1. cubic Y2O3 (Ia-3), Ca on Y's site next to Ge on Y's site, in its lowest form at each charge: DFT-r2SCAN (remark: the supercell may bias an open shell's anisotropy; not checked against measurements) biaxial strain coefficient of the defect formation energy ((001) plane, tensile positive), lowest value over all orientations, charge state +2, Fermi energy at the valence-band edge -7 meV/%, maximum dE_f/dε over defect orientations for biaxial tensile strain in the (001) plane, q = +2, E_F at the VBM 96 meV/%, dE_f/dε for uniaxial stress ∥ [110] (ε > 0 in tension, q = +2, E_F = E_VBM, min. over orientations) -10 meV/%, formation energy change per unit tensile strain under [110] uniaxial stress, highest value over orientations, q = +2, E_F at the valence band maximum 47 meV/%
2. 4H-SiC (P63mc) with Mn on 6.25% of the C sites (3.0×10²¹ cm⁻³), periodic array of neutral dopants, site beside 4 Si (hexagonal), at the undoped r2SCAN lattice, site symmetry m, no spin-orbit coupling: TASK on r²SCAN geometries (remark: not checked against measurements; another form is close in energy, and other methods may prefer it) ΔE_VBM (doped − undoped, lowest sublevel, maj. spin) -0.324 eV, majority-spin VB edge spectral weight in the lowest split component 22 %, change in energy with doping of the next-to-lowest level split from the top of the valence band, for majority spin -0.194 eV, spectral weight of the second-lowest majority-spin level derived from the valence-band edge 36 %, ΔE of the third-lowest VBM-derived level on doping, majority spin -0.067 eV, majority-spin spectral weight of the third-lowest level of the split top of the valence band 11 %
3. gallium zinc oxide (amorphous, 2 Ga per 1 Zn), O atom (bonded to 3 Ga; to 4 Ga without the defect; 3.99 Å from the defect) at an O vacancy holding one H (charge -1; as H on metal; the missing O was bonded to 2 Ga and 1 Zn; nearest metals Ga at 1.7 Å, Zn at 2.0 Å, Ga at 2.5 Å, Zn at 3.0 Å and Ga at 3.1 Å): HSE06 on r²SCAN geometries (remark: such values missed their lab check; a learned potential made the glass; metals trap two of the electrons) ¹⁷O quadrupolar coupling constant C_Q 5.00 MHz
4. reaction SiH3Cl* → SiH3* + Cl* on Ni-terminated δ-Ni2Si(100) (axes b < a < c) precovered with 5.7 Cl per nm², lateral cell area: 1.05 nm²: harmonic transition-state theory on r²SCAN+rVV10//rev-vdW-DF2 (remark: the same calculation in rev-vdW-DF2 missed its lab check on clean surfaces' barriers; the barrier may be too high, as the path starts above the reactants' lowest state) log10(k_rev/s⁻¹) at 300 °C, per site at unit coverages 7.5, log10 of the reactive sticking coefficient at 300 °C, neglecting site blocking by the layer 0.0
5. Mo(CO)6 adsorbed on θ-TaN(0001), with a full layer of NH in the places of the next N, coverage 1.12 per nm², intact: r²SCAN+rVV10 (remark: an idealized termination) q_ads (Bader, net) -0.06 e, work function shift upon adsorption 0.18 eV
6. amorphous In-Ga-Zn oxide (In:Ga:Zn = 2:1:2), metal atom (of those within 4 Å) whose 1s level changes most at interstitial H (charge +1): LAK on r²SCAN geometries (remark: such values missed their lab check, which had only other elements; a learned potential made the glass; some sites include a lasting rearrangement of the glass) 12-site mean of the magnitude of C_Q = eQV_zz/h for In-115 where the atom in question is In 224 MHz, ¹¹⁵In nuclear quadrupole coupling constant C_Q (absolute value, minimum over 12 indium sites) 133 MHz, maximum magnitude of the ¹¹⁵In quadrupolar coupling constant C_Q over 12 In sites 375 MHz, site-to-site variation in the absolute ¹¹⁵In quadrupole coupling constant C_Q (1σ, 12 indium sites) 78 MHz, mean magnitude of the ¹¹⁵In quadrupolar coupling constant C_Q over the 6 sites coordinated by 5 O 260 MHz, mean magnitude of the ¹¹⁵In quadrupolar coupling constant C_Q over the 5 sites coordinated by 6 O 181 MHz
7. near-interface O vacancy complexed with 2 H atoms at Al2O3/Al0.25Ga0.75N(0001), interface 1, Al0.25Ga0.75N (0001) (Ga face)/amorphous Al2O3, d = 0.8 Å into the Al2O3: DFT-r2SCAN (remark: one site in one model; this method missed its lab check) O–H interatomic distance, q = +2 0.976 Å, harmonic O–H stretching wavenumber in charge state +2 3567 cm^-1, anharmonic O–H stretching frequency, charge state +2 3372 cm^-1, harmonic O-D bond-stretching wavenumber, charge state q = +2 2597 cm^-1, O-D stretch frequency including anharmonicity, defect charge +2 2493 cm^-1
8. hydroxylated α-Al2O3(0001), with 15.3 bridging OH per nm², band of the antisymmetric Si-C stretch of CH3 bonded to Si (mixed with the Al-O stretch of OH bonded to two Al; rock of CH3 bonded to Si; 2 modes per cell) at the reacting site before the step O-SiMe3* + TiCl4 → O-TiCl3* + SiMe3Cl (earlier: SiMe3(NMe2) binds at O-H and loses NMe2 as HNMe2), 1.4 nm² cell: DFT-PBEsol ⟨d⟩ of the stretching bonds 1.886 Å
9. SbCl2(NiPr2) → SbCl(NiPr2) + Cl (gas phase): B2GP-PLYP-D3(BJ)//ωB97X-D3(BJ) (remark: not checked against measurements) bond dissociation energy at 0 K 3.50 eV
10. splitting of surface-bound SiH3Cl into adsorbed SiH2Cl and one hydrogen adatom on the silicon-terminated (111) face of CoSi2 precovered with 5.4 cobalt atoms per square nanometer, lateral cell area: 1.12 nm²: harmonic transition-state theory on r²SCAN+rVV10//rev-vdW-DF2 (remark: the same calculation in rev-vdW-DF2 missed its lab check on clean surfaces' barriers; may include the slab's own magnetism; an adsorbed state may be short-lived; it may split as it lands; DFT didn't follow the whole path) decadic logarithm of the forward rate coefficient in s⁻¹ at 200 °C 12.7, decadic logarithm of the forward rate coefficient in s⁻¹ at 300 °C 12.7, decadic logarithm of the forward rate coefficient in s⁻¹ at 400 °C 12.8
11. Si vacancy decorated with 4 H atoms near the interface of HfO2 on Si(001), at a depth of 3.1 Å in Si, measured from interface 1 between its upper (001) face and HfO2: TASK (remark: one site in one model; shallow levels aren't counted; its depth differs with its charge) equilibrium trap charge state with E_F at E_v of Si 2 e, stable charge state with the Fermi level at the conduction band minimum of Si 0.00 e
12. amorphous In-Ga-Zn oxide (In:Ga:Zn = 5:1:3), Ga atom (bonded to 4 O; 3.26 Å from the defect) at an O vacancy (charge 0; the missing O was bonded to 2 In, 1 Ga and 1 Zn; nearest metals In at 1.7 Å, In at 1.9 Å, Zn at 2.6 Å, Ga at 3.2 Å and Ga at 3.3 Å): DFT-r2SCAN (remark: not checked against measurements; a learned potential made the glass; with the core hole its sign may differ) Ga 1s binding energy shift in the initial-state approximation, relative to the Ga mean in the pristine film 0.38 eV, initial-state Ga 1s core-level binding energy shift relative to the same atom in the defect-free structure -0.10 eV
13. α-cristobalite SiO2(101) with 4.9 Q³ silanols/nm², surface O atom (bonded to H and Si, and to Mo of the adsorbate; donating an H bond to O; 0.3 Å below the adsorbate-free surface's top heavy atom) beside intact adsorbed MoCl5, surface coverage 0.61 nm⁻²: HSE06 ΔSCF on r²SCAN+rVV10 geometries (remark: its lab check passed, but had no case like this) O 1s binding energy (referenced to the vacuum level of the adsorbate-free surface, calibrated to one measured line) 539.24 eV, ΔE_B(O 1s) relative to the substrate line 1.29 eV
14. amorphous oxide with a metal composition of In:Ga:Zn = 1:2:1, O atom (bonded to 2 Ga and 1 Zn; 3.43 Å from the defect) at an O vacancy (charge 0; the missing O was bonded to 2 Ga and 1 Zn; nearest metals Ga at 1.6 Å, Ga at 1.9 Å, Zn at 2.6 Å, Ga at 3.0 Å and Ga at 3.1 Å): DFT-r2SCAN (remark: not checked against measurements; a learned potential made the glass; with the core hole its sign may differ) O 1s binding energy shift in the initial-state approximation, relative to the O mean in the pristine film 0.36 eV, initial-state O 1s core-level binding energy shift relative to the same atom in the defect-free structure 0.10 eV
15. amorphous Ni36Al24N40, melt-quenched, begun with parallel moments: DFT-PBEsol (remark: some light atoms bonded to each other; its elements have begun to separate, so it may depend on the cell's size; not fully relaxed; a learned potential made the glass) typical Al–Al nearest-neighbor distance 2.73 Å, typical Al-to-nearest-Ni distance 2.57 Å, typical Al-to-nearest-N distance 1.86 Å, typical Ni–Ni nearest-neighbor distance 2.39 Å, typical Ni-to-nearest-N distance 1.84 Å, typical N–N nearest-neighbor distance 2.75 Å
16. short-circuited NbN(111)/HfO2(001)/NbN(111) capacitor with a polar Pca2_1 film and Nb-terminated electrodes, d = 8 cation planes, B1-phase NbN strained to be commensurate with the film, one domain, abrupt junctions, P referred to the cubic fluorite parent phase: LDA on r²SCAN+rVV10 geometries (remark: the same calculation in r2SCAN+rVV10 missed its lab check; includes any change in the interface's bonding) ΔΦ_B for electrons (P away from electrode − P toward electrode) -0.81 eV
17. cubic rocksalt (B1) GaN with lithium and titanium substituting 8.33% and 16.7% of the cations, respectively, relaxed lattice parameters and positions (zero stress), one Ga36Ti8Li4N48 SQS, no configurational averaging: HSE06 on r²SCAN+rVV10 geometries (remark: the same calculation in r2SCAN+rVV10 missed its lab check) relative energy (wurtzite phase = 0) 567.2 meV per formula unit
18. gallium zinc oxide (amorphous, 5 Ga per 1 Zn), Zn atom (bonded to 4 O; 3.97 Å from the defect) at an O vacancy (charge 0; the missing O was bonded to 3 Ga; nearest metals Ga at 1.5 Å, Ga at 1.6 Å, Ga at 2.1 Å, Ga at 3.6 Å and Ga at 3.7 Å): HSE06 on r²SCAN geometries (remark: such values missed their lab check; a learned potential made the glass) QCC C_Q for Zn-67 27.0 MHz
19. indium zinc oxide (amorphous, 1 In per 2 Zn), Zn atom (neighbours O at 1.96, 2.02, 2.02 and 2.07 Å; nearest metal Zn at 3.17 Å; 2.24 Å from the defect) at interstitial H (charge +1; as a hydroxyl; nearest metals Zn at 2.2 Å, Zn at 2.5 Å, In at 2.6 Å, In at 2.6 Å and In at 2.8 Å): r²SCAN ΔSCF (remark: not checked against measurements; a learned potential made the glass; without the cell's charged background, about 0.2 eV higher per unit of positive charge) Zn 2p XPS binding energy shift vs. the mean over Zn atoms in the defect-free film 0.22 eV
20. SiH3Cl* → SiH3* + Cl* on the Si-terminated Mo3Si(110) surface with 3.7 PF3/nm² preadsorbed, lateral cell area: 1.35 nm²: RPBE//rev-vdW-DF2 (remark: the layer rearranges into a higher form than its reference, and a lower one may exist; the reactant is unbound in this method, so this means little) forward activation barrier from the adsorbed reactant 0.55 eV
21. Cu2O (Pn-3m), Ni migration by the interstitial mechanism, path: the lowest for long-range travel, charge +1: DFT-PBEsol (remark: a rival form or path lies close; not checked against measurements) ΔV_m (> 0 if the migration barrier rises under compression) -6.9 Å3
22. the reaction Al(CH3)ClI* → Al(CH3)Cl* + I* on Al/Cu-terminated θ-CuAl2(101): RPBE//rev-vdW-DF2 forward activation barrier from the adsorbed reactant 0.12 eV, apparent activation energy relative to the gas-phase reactant -0.57 eV
23. pristine TiN(100), one impact of a neutral 50 eV Ar atom, incidence angle 0° from the normal, aiming point displaced 0.1 Å from the centre of the widest gap between the outermost atoms, closest approach of the incident line 1.40 Å to one topmost N and 1.58 Å to another, substrate temperature 0 K, at the moment of largest force on the projectile: DFT-r2SCAN (remark: not checked against measurements; one trajectory, not a mean) system potential energy measured from that of the unperturbed target and the free projectile 20.83 eV
24. reaction Al(CH3)3* → Al(CH3)2* + CH3* on Al/Ni-terminated NiAl(110) precovered with 2.1 PF3 per nm², lateral cell area: 0.94 nm²: harmonic transition-state theory on r²SCAN+rVV10//rev-vdW-DF2 (remark: the same calculation in rev-vdW-DF2 missed its lab check on clean surfaces' barriers; may be too fast, as any rise to the separated fragments isn't counted) decadic logarithm of the forward rate coefficient in s⁻¹ at 200 °C 11.8, decadic logarithm of the forward rate coefficient in s⁻¹ at 300 °C 11.9, decadic logarithm of the forward rate coefficient in s⁻¹ at 400 °C 12.0, log10 of the reactive sticking coefficient at 300 °C, neglecting site blocking by the layer 0.0
25. gaseous 4-MeC6H4NH2, name: 4-methylaniline: G0W0@ωB97X-D3(BJ)//ωB97X-D3(BJ) binding energy of occupied level 1, counted from the highest, with levels of like energy grouped 7.7 eV, binding energy of occupied level 2, counted from the highest, with levels of like energy grouped 9.0 eV, binding energy of occupied level 3, counted from the highest, with levels of like energy grouped 10.8 eV, binding energy of occupied level 4, counted from the highest, with levels of like energy grouped 11.9 eV, binding energy of occupied level 5, counted from the highest, with levels of like energy grouped 12.2 eV, binding energy of occupied level 6, counted from the highest, with levels of like energy grouped 13.0 eV
26. orthorhombic Ta2Bi2SrO9 (Cmc2_1, No. 36), Y dopant on a Bi site (YBi): DFT-r2SCAN d_NN(Y–O) at q = +4 2.22 Å, Δr(Y) from the lattice site, q = +4 0.98 Å, d_NN(Y–O) at q = 0 2.21 Å, Δr(Y) from the lattice site, q = 0 0.08 Å
27. free pair of neutral silicon and tungsten atoms, lowest state identified, atoms colliding head-on, vs. initial relative kinetic energy: scalar-relativistic CCSD(T) (remark: not checked against measurements; lacks spin-orbit coupling, which matters here; a point of its curve is missing) classical turning point at 1 eV 1.756 Å, classical turning point at 3 eV 1.683 Å
28. SiH3N(C(CH3)(NCH(CH3)2))(CH(CH3)2)* → SiH2N(C(CH3)(NCH(CH3)2))(CH(CH3)2)* + H* on Co(0001): harmonic transition-state theory on RPBE//rev-vdW-DF2 (remark: a lower, chelated state may have been missed; the path may rise further; it probably has a faster way to split; only an estimate, as no saddle converged; further bonds break past the saddle; the reactant is unbound in this method, so this means little) decadic logarithm of the forward rate coefficient in s⁻¹ at 200 °C 5.4, decadic logarithm of the forward rate coefficient in s⁻¹ at 300 °C 6.4, decadic logarithm of the forward rate coefficient in s⁻¹ at 400 °C 7.2
29. CdSe (P6_3mc, No. 186), Sc substituting for Cd at the I2 intrinsic stacking fault on (0001), in the q = +1 charge state: r²SCAN (VASP) (remark: not checked against measurements; uncertain by about 0.01 eV from the potential step across the fault) dopant segregation energy at the site closest to the fault plane, taken from the side of the polar fault with the lower dopant energy, negative values meaning segregation is favored 0.053 eV, dopant segregation energy at the most favorable site near the fault, taken from the side of the polar fault with the lower dopant energy, negative values meaning segregation is favored 0.021 eV
30. bare rutile SnO2(110), ordered monolayer of the carboxylic acid C7H5F9O2 (R-COOH → RCOO* + H*, R = 1H,1H,2H,2H-perfluorohexyl, H* on a surface anion), 1.86 molecules per nm², 2 per cell: BEEF-vdW on rev-vdW-DF2 geometries (remark: not checked against measurements; sensitive to the slab's thickness) per-molecule reaction energy ΔE_r (from the uncoated surface and gaseous reactant, ΔE_r < 0 favorable) -2.79 eV
31. 4H-SiC, Ti–Cl defect pair (TiSi–ClC), 4H polytype, charge 0, spin 1/2, on the quasi-cubic site of C and the quasi-cubic site of Si, about Cs symmetry, nucleus: Si with 4 C at 1.84 to 1.94 Å, 2.7 Å from the atom with the most spin, mean of 2 alike: r²SCAN on HSE06 geometries (remark: the ground state is unsure; the isotropic part lacks core polarization) isotropic hyperfine constant a(²⁹Si) -25.2 MHz, axial spin-dipolar term b of the ²⁹Si A-tensor (A∥ = a_iso + 2b) -1.19 MHz
32. HfZrO4 (P-1), Re on Hf's site, an ordered alloy: DFT-HSE06 maximum stable charge state 3 e, lower end of the stable charge-state range -3 e